Computed values

When AgPbMgCl5 (C2/c) is calculated with r²SCAN+rVV10, the unsigned quadrupole coupling constant (QCC) of Mg is 7.99 MHz and the highest-frequency Mg NQR line is 2.15 MHz.
When K2SrNpF8 (Pmmm) is calculated with r2SCAN meta-GGA, the electron density-of-states effective mass is 18 m_e, the 300 K effective density of conduction-band states NC is 2e+21 cm^-3, the energy offset of the next same-spin conduction band is 0.00 eV, the energy distance to the bottom of the conduction band of opposite spin is 0.84 eV, the hole mass is 29 m_e and the density-of-states mass md* for holes is 12 m_e.
When LaOS₂Sn (P4/nmm) is calculated with r2SCAN meta-GGA, the 5d orbital population per La atom (occupied states) is 1.2, the occupied La 5d band center relative to the Fermi level is -2.85 eV, the 4f orbital population per La atom (occupied states) is 0.2, the occupied La 4f band center relative to the Fermi level is -1.96 eV, the 5s orbital population per Sn atom (occupied states) is 1.6 and the occupied Sn 5s band center relative to the Fermi level is -6.61 eV.
We ran r2SCAN meta-GGA on AuNb₅Ta₄ (P4/mmm) and found that its plasma energy is 5.55 eV, its √⟨v_F²⟩ is 4.47 ×10⁵ m/s, its figure of merit ρ0λ is 7.60 ×10⁻¹⁶ Ω m², its ωp,min is 4.45 eV, its maximum Drude plasma frequency is 6.03 eV and its ρ × λ (best axis) is 6.35 ×10⁻¹⁶ Ω m².
We ran r2SCAN meta-GGA on NaPuO4 (P21/c) and found that its nearest-neighbour Pu–O distance is 1.81 Å and its nearest-neighbour Na–O distance is 2.36 Å.
When tin-119 Mössbauer spectra of CoSn₈Y₄ (Pmm2) is calculated with r2SCAN meta-GGA, the mean isomer shift δ with respect to CaSnO₃ or SnO₂ is 2.07 mm/s.
When Ag₂BaGaIn (Imm2) is calculated with r2SCAN meta-GGA, the ⟨V_Bader⟩(Ba) is 27.6 Å³, the ⟨V_Bader⟩(Ag) is 25.0 Å³, the ⟨V_Bader⟩(In) is 25.7 Å³ and the ⟨V_Bader⟩(Ga) is 22.5 Å³.
When IrLa₈Zn₂ (C2/m) is calculated with r2SCAN meta-GGA, the 5d orbital population per La atom (occupied states) is 2.4, the occupied La 5d band center relative to the Fermi level is -1.29 eV, the 4f orbital population per La atom (occupied states) is 0.1, the occupied La 4f band center relative to the Fermi level is -1.10 eV, the 5d orbital population per Ir atom (occupied states) is 8.0 and the occupied Ir 5d band center relative to the Fermi level is -2.68 eV.
We ran r2SCAN meta-GGA on FeMnS₃Tl (P-1) and found that its magnetic moment is 0.0 μB/atom.
When Ba₂LaMnTe₅ (Cmc2₁) is calculated with r²SCAN+rVV10, the normalized first moment of the occupied Mn 3d projected density of states about the VBM is -2.92 eV, the 5s orbital population per Te atom (occupied states) is 1.8, the normalized first moment of the occupied Te 5s projected density of states about the VBM is -10.12 eV, the 5p orbital population per Te atom (occupied states) is 4.9 and the normalized first moment of the occupied Te 5p projected density of states about the VBM is -1.69 eV.
We ran r²SCAN+rVV10 on Ag₂BaSSe₃Si (Cm) and found that its E_hull is 11 meV/atom, its crystal binding energy relative to isolated atoms is 4.02 eV per atom and its crystallographic density Dx is 5.41 g/cm³.
We ran r2SCAN meta-GGA on CuHfNi (Cmmm) and found that its unsigned quadrupole coupling constant (QCC) of Cu is 4.26 MHz and its highest-frequency Cu NQR line is 2.14 MHz.